Compound	Space group	Case	Theory	Remark	Overall reaction energy, normalized per atom removed [eV]
bare (111) facet of bixbyite-structured Y2O3	-	reaction Y* + 3 CF3COOH(g) → Y vacancy holding 3 H + Y(CF3COO)3(g) at a top Y atom (originally bonded to 5 O), 1.94 nm² cell	RPBE//r²SCAN+rVV10	r2SCAN+rVV10 missed its lab check on which materials etch	-1.08
β-ZrF4(100) plus one ZrF4 formula unit	-	reaction Zr* + 4 F* + 2 SiH4(g) → ZrH2F2(g) + 2 SiH3F(g) at the added Zr atom (originally bonded to 6 F), 1.54 nm² cell	HSE06-D3(BJ)//r²SCAN+rVV10	r2SCAN+rVV10 missed its lab check on which materials etch	3.89
bulk SrF2	Fm-3m	etch reaction SrF2(s) + CF3COOH(g) → SrF(CF3COO)(g) + HF(g)	rev-vdW-DF2//r²SCAN+rVV10	only r2SCAN+rVV10 has a lab check's verdict	3.68
bulk AlF3	R-3c	etch reaction AlF3(s) + H2O(g) → AlF2(OH)(g) + HF(g)	RPBE//r²SCAN+rVV10	only r2SCAN+rVV10 has a lab check's verdict	2.27